Crystal & Space group & Case & Functional & Remark & Result \\
\hline
WP2 & C2/m & (110)-oriented surface, 8.7 Å film & DFT-HSE06 & - & E_vac − E_F 4.99 eV \\
ScGeSe & P4/nmm & Sc-site Y, 25% Y & DFT-PBEsol & - & density of states within about 0.4 eV of the Fermi energy 0.414 states/eV per atom \\
Sc2ZrGa2 & P4/mbm & Zn substituting for Ga, 1 in 12 & DFT-r2SCAN & - & lattice constant a 7.639 Å; c lattice constant 3.434 Å; average distance from the dopant site to its 11 nearest neighbors 2.973 Å; change in average atomic volume -0.012 % \\
ordered Hf0.75Zr0.25Fe & P4/mmm & Fe-site Os (next to 4 Hf and 4 Zr), 1 in 16 & DFT-PBEsol & - & ΔE_sub -0.49 eV \\
SrLi2Na2P2 & R-3m & (11-20)-oriented surface, 4.4 Å film & HSE12s & - & electron affinity (EA) 2.09 eV \\
Cu4Pd4Pt & I4/mmm & (100)-oriented surface, 8.0 Å film & DFT (LDA) & - & E_vac − E_F 5.01 eV \\
Pb5S3Te2 & R-3m & (010) surface, 6.5 Å film & SOGGA & - & E_vac − E_F 4.25 eV \\
CoFCl & P21/m & - & mTASK & - & magnetic moment per atom 1.00 μB/atom \\
Tl2MgCl4 & C2/m & (100)-oriented surface, 11.6 Å film & DFT-r2SCAN & - & ionization potential 6.61 eV \\
TaFeGe & Pnma & (010) surface, 5.7 Å film & DFT-r2SCAN & - & density of states within about 0.2 eV of the Fermi energy 0.649 states/eV per atom \\
Al3Ta5 & Fmmm & neutral vacant Ta site (11-fold site), 32-atom cell, Al-rich & DFT-HSE06 & doubtful: it includes the strain energy of another functional's geometry & ΔE_f 2.83 eV \\
Al3Fe5 & Im-3m & Al-site Si, 1 in 12 & DFT-PBEsol & - & density of states within about 0.4 eV of the Fermi energy 0.979 states/eV per atom; near-E_F spin polarization -24.25 %; net spin magnetization integrated over the cell 16.02 μB; largest local magnetic moment (spin contribution) 2.173 μB \\